DFT results

r2SCAN run on monoclinic hafnium dioxide (P2_1/c, No. 14), H-vacancy pair (H_i–V_Hf), in the q = -3 charge state finished: Bader charge of Hf (mean over 2 atoms 3.0 Å from the defect's centre) = 2.63 e, Bader charge of O (one atom 3.0 Å from the defect's centre) = -1.27 e, Bader charge of O (one atom 3.3 Å from the defect's centre, the lower in value of 2 sorts there) = -1.36 e, Bader charge of O (one atom 3.3 Å from the defect's centre, the higher in value of 2 sorts there) = -1.30 e, Bader charge of Hf (one atom 3.3 Å from the defect's centre) = 2.63 e, Bader charge of Hf (mean over 2 atoms 3.5 Å from the defect's centre) = 2.63 e